Calculated properties

r²SCAN on r²SCAN+rVV10 geometries run on clean TiN(100), N atom (in C2H6N; bonded to 2 C, and to Ti of the surface) of the adsorbed product of the step W(NtBu)2(NMe2)2 → W(NtBu)2(NMe2)* + NMe2*, areal coverage of 0.86 per square nanometer (remark: the product may have lower forms) finished: Bader charge of N (ground state) = -1.24 e, Bader charge of N (with the core hole, counting its charge) = -1.20 e, adsorbate's gain of Bader electrons with the core hole (which overstates the charge transfer) = 0.61
r²SCAN on r²SCAN+rVV10 geometries run on amorphous Al2O3 with 7.2 OH per nm², N atom (in C12H31MoN4; bonded to 2 C and Mo; accepting an H bond from O) of reacted Mo(NtBu)2(NMe2)2 (turned into C12H31MoN4 (with H from the slab, on O)), coverage 0.45 per nm² (remark: one small patch, and a learned potential made the glass; the surface is metastable, as it has a lower form; other products may be lower) finished: Bader charge of N (ground state) = -1.20 e, Bader charge of N (with the core hole, counting its charge) = -1.17 e, adsorbate's gain of Bader electrons with the core hole (which overstates the charge transfer) = 0.11
r2SCAN run on TiN(001)/m-HfO₂(010)/TiN(001) stack, N atom (bonded to 6 Ti at 2.08 to 2.20 Å; 3.0 Å from the defect's centre; 2.1 Å into the electrode from the electrode's outer plane) at an N vacancy (4.2 Å into the electrode from the electrode's outer plane) in a stack (remark: one small model of the interface; the stack has a lower, rebuilt form) finished: Bader charge of N (ground state) = -1.85 e
r²SCAN on r²SCAN+rVV10 geometries run on bare GaN(10-10), N atom (in NH2; bonded to 2 H, and to 2 Ga of the surface) of the adsorbed product of the step NH3 → NH2* + H* (NH3 dissociates at a bond to H), coverage 1.01 per nm² (remark: the product may have lower forms) finished: Bader charge of N (ground state) = -1.35 e, Bader charge of N (with the core hole, counting its charge) = -1.30 e, adsorbate's gain of Bader electrons with the core hole (which overstates the charge transfer) = 0.40
r²SCAN on r²SCAN+rVV10 geometries run on β-Si₃N₄ (0001) facet functionalized with NH₂ at 6.0/nm² and NH at 6.0/nm², N atom (in C2CoNO3; bonded to O and Co) of the adsorbed product of the step Co(CO)3(NO) → Co(CO)2(NO)* + CO, areal coverage of 0.67 per square nanometer (remark: the product may have lower forms; less sure, as electrons probably drifted into a level that the hole pulls down) finished: Bader charge of N (with the core hole, counting its charge) = -0.30 e, adsorbate's gain of Bader electrons with the core hole (which overstates the charge transfer) = 0.24
r²SCAN on r²SCAN+rVV10 geometries run on bare cubic TaN(100), distorted, N atom (in C6H18N3Sn; bonded to 2 C and Sn) of reacted Sn(NMe2)4 (split into C6H18N3Sn (on Ta) and C2H6N (on Ta)), coverage 0.65 per nm² (remark: the thin slab distorts; the surface is metastable, as it has a lower form; other products may be lower; the hole is probably overscreened in this small cell) finished: Bader charge of N (with the core hole, counting its charge) = -1.19 e, adsorbate's gain of Bader electrons with the core hole (which overstates the charge transfer) = 0.59
r²SCAN on r²SCAN+rVV10 geometries run on bare (111)-oriented copper surface, N atom (bonded to 2 C and Si, and to Cu of the surface; one of 2 alike) of intact adsorbed SiMe(NMe2)3, areal coverage of 1.14 per square nanometer finished: Bader charge of N (ground state) = -1.46 e
r²SCAN on r²SCAN+rVV10 geometries run on hydroxylated cubic bixbyite In₂O₃(111) (3.4 bridging OH/nm²), N atom (in C6H18N3Sn; bonded to 2 C and Sn) of the adsorbed product of the step O-H* + Sn(NMe2)4 → O-Sn(NMe2)3* + HNMe2, areal coverage of 0.56 per square nanometer (remark: the product may have lower forms) finished: Bader charge of N (ground state) = -1.27 e, Bader charge of N (with the core hole, counting its charge) = -1.19 e, adsorbate's gain of Bader electrons with the core hole (which overstates the charge transfer) = 0.21
r2SCAN run on wurtzite AlN in P63mc, Mg on Al's site next to Y on Al's site, charge -1 finished: Bader charge of N (one atom 1.4 Å from the defect's centre) = -2.22 e, Bader charge of N (one atom 2.0 Å from the defect's centre) = -2.37 e, Bader charge of N (mean over 2 atoms 2.8 Å from the defect's centre) = -2.28 e, Bader charge of Al (mean over 3 atoms 2.8 Å from the defect's centre) = 2.40 e, Bader charge of N (mean over 2 atoms 3.1 Å from the defect's centre) = -2.37 e, Bader charge of N (one atom 3.6 Å from the defect's centre) = -2.30 e
r²SCAN on r²SCAN+rVV10 geometries run on H–Si(100)(2×1) with one Si–H bond per dimer atom, N atom (in C5H12CuNO; bonded to 3 C and Cu) of the adsorbed product of the step Si-H* + Cu(dmap)2 → Si-Cu(dmap)* + Hdmap (dmap = 1-dimethylamino-2-propoxo), areal coverage of 0.85 per square nanometer (remark: the product may have lower forms) finished: Bader charge of N (ground state) = -1.11 e, Bader charge of N (with the core hole, counting its charge) = -1.14 e, adsorbate's gain of Bader electrons with the core hole (which overstates the charge transfer) = 0.32
r²SCAN on r²SCAN+rVV10 geometries run on Ru(0001), with a full layer of H in fcc hollows, N atom (in a molecule with no bond to the surface; bonded to 2 C and Si) of intact adsorbed trimethyl(pyrrolidino)silane, coverage 0.99 per nm² (remark: the hole is probably overscreened in this small cell) finished: Bader charge of N (with the core hole, counting its charge) = -1.30 e, adsorbate's gain of Bader electrons with the core hole (which overstates the charge transfer) = 0.24
r²SCAN on r²SCAN+rVV10 geometries run on hydroxylated β-Ga₂O₃(010) at a terminal OH coverage of 5.8 nm⁻² and a bridging OH coverage of 5.8 nm⁻², N atom (in C4H13N2OSn; bonded to 2 C and Sn, and to Ga of the surface) of the adsorbed product of the step O-Sn(NMe2)3* + H2O → O-Sn(NMe2)2(OH)* + HNMe2 (earlier: Sn(NMe2)4 binds at O-H and loses NMe2 as HNMe2), areal coverage of 0.73 per square nanometer (remark: the product may have lower forms) finished: Bader charge of N (ground state) = -1.25 e, Bader charge of N (with the core hole, counting its charge) = -1.19 e, adsorbate's gain of Bader electrons with the core hole (which overstates the charge transfer) = 0.30
r²SCAN on r²SCAN+rVV10 geometries run on (0001)-oriented hexagonal La₂O₃ with a hydroxylated surface carrying 10.0 OH sites per nm², N atom (in C4H13HfN2O; bonded to 2 C and Hf; accepting an H bond from O; one of 2 alike) of the adsorbed product of the step O-Hf(NMe2)3* + H2O → O-Hf(NMe2)2(OH)* + HNMe2 (earlier: Hf(NMe2)4 binds at O-H and loses NMe2 as HNMe2), areal coverage of 0.83 per square nanometer (remark: one of several forms of this termination; the surface is metastable, as it has a lower form; the product may have lower forms) finished: Bader charge of N (ground state) = -1.31 e, range of the initial-state N 1s shifts over the like atoms (highest less lowest) = 0.07 eV
r²SCAN on r²SCAN+rVV10 geometries run on hydroxylated monoclinic HfO2(001), with 7.6 bridging OH per nm², N atom (bonded to 2 C and Hf; one of 2 alike) of intact adsorbed Hf(NMe2)4, coverage 0.95 per nm² (remark: at best metastable, as a reacted form is lower) finished: Bader charge of N (ground state) = -1.30 e, Bader charge of N (with the core hole, counting its charge) = -1.20 e, adsorbate's gain of Bader electrons with the core hole (which overstates the charge transfer) = 0.16, range of the initial-state N 1s shifts over the like atoms (highest less lowest) = 0.09 eV